Simulation summary

ordered Ti0.8Zr0.2Fe (P4/mmm), under an applied pressure of 6 GPa by PBEsol → C33 408.0 GPa, C44 70.46 GPa, Poisson's ratio (Voigt–Reuss–Hill average) 0.317, longitudinal wave speed c_L in a polycrystal 6.874 km s⁻¹, polycrystalline transverse sound velocity 3.560 km s⁻¹, Debye temperature from elastic constants 509.8 K
Al7As6GaP2 (Pm), (100) plane strained biaxially by -2% by M06-2X → computed E_gap 4.03 eV
Ag2CdLa2Zn (P-3m1) by PBEsol → formation energy from the elements -0.32 eV atom⁻¹
PdRhTi6 (Pm-3) by MACE-MPA-0 (machine-learned potential) → formation energy from the elements -0.39 eV atom⁻¹
I3PbTl (Cmcm), (001) plane strained biaxially by +1.2% by LAK → effective mass of electrons 0.40 m₀
HgPb3Se2Te2 (R3m) by LDA (remark: doubtful) → hole effective mass (harmonic mean over directions) 0.446 m₀
WZ AlAs, -2% [0001] uniaxial strain by PBEsol+D3 → hole effective mass (harmonic mean over directions) 0.265 m₀, strain-induced change in total energy 4.020 meV atom⁻¹, tension-positive uniaxial stress -2.869 GPa
MnCoNi14 (Amm2), -2.4% uniaxial strain along [010] by PBEsol → density of electronic states g(E) within roughly 0.4 eV on either side of the Fermi level 1.453 states/eV per atom, spin polarization near the Fermi level -48.85 %, maximum local spin moment 2.874 μ_B, strain-induced change in total energy 6.241 meV atom⁻¹, tension-positive uniaxial stress -8.291 GPa
BiI6InRb2 (R3) by MACE-MPA-0 (machine-learned potential) (remark: without LO-TO splitting) → maximum zone-center phonon frequency (no LO-TO splitting) 105 cm-1
Cd3SSeTe (Imm2) by PBEsol → effective mass of electrons 0.06 m₀
ordered SnSe0.5Te0.5 (P4/mmm) by WC (remark: doubtful: it includes the strain energy of another functional's geometry) → formation energy from the elements -0.33 eV atom⁻¹
La4SbSnTe2 (P2/m) by r²SCAN → formation energy from the elements -1.59 eV atom⁻¹